Simulation summary

When beta′-TiCu$_{4}$ is calculated with r2SCAN, the resistivity times mean free path, ρλ (along c) is 12.46 10⁻¹⁶ Ω m².
When hexagonal Mg$_{5}$Cu (P$\bar{6}$2m) is calculated with PBEsol, the resistivity times mean free path, ρλ (along c) is 11.62 10⁻¹⁶ Ω m².
We ran r2SCAN on SrZn2 (P4/nmm) (on the lattice of SrAl2) (remark: doubtful: two programs disagree under PBEsol) and found that its resistivity times mean free path, ρλ (along c) is 37.06 10⁻¹⁶ Ω m².
We ran r2SCAN on trigonal InSn$_{2}$Te$_{3}$ (P$\bar{3}$m1) and found that its resistivity times mean free path, ρλ (along c) is 25.09 10⁻¹⁶ Ω m².
We ran PBEsol on tetragonal WAl$_{4}$ (I4/m) and found that its resistivity times mean free path, ρλ (along c) is 16.76 10⁻¹⁶ Ω m².
We ran r2SCAN on tetragonal Sr$_{2}$MgLi (P4mm) and found that its resistivity times mean free path, ρλ (along c) is 28.34 10⁻¹⁶ Ω m².
We ran r2SCAN on tetragonal MgSc$_{3}$Ru$_{2}$ (P4/mmm) and found that its resistivity times mean free path, ρλ (along c) is 11.46 10⁻¹⁶ Ω m².
When tetragonal Ti$_{3}$Ir$_{2}$Pd (P4/mmm) is calculated with r2SCAN, the resistivity times mean free path, ρλ (along c) is 13.93 10⁻¹⁶ Ω m².